Formula & Symmetry & Theory & Poisson's ratio from the Hill-averaged bulk and shear moduli & Longitudinal wave speed c$_L$ in a polycrystal [km s⁻¹] & Transverse elastic wave velocity in the polycrystal [km s⁻¹] & Debye temperature from elastic wave velocities [K] \\
\hline
Ir$_7$Sn & Fm$\bar{3}$m, cubic & DFT-LDA & 0.276 & 5.357 & 2.980 & 405.3 \\